formula & space group & case & functional & result \\
\hline
Hf6MnSn2 & P-62m & - & r2SCAN with spin–orbit coupling & orbital moments (spins along c, Mn) -0.037 μB \\
C6H4Cl2N2NiO & P2/c & at 300 K & r2SCAN+rVV10 & median speed (heat carriers along the worst direction) 1.5 km/s; median lifetime (heat carriers along the worst direction) 12 ps \\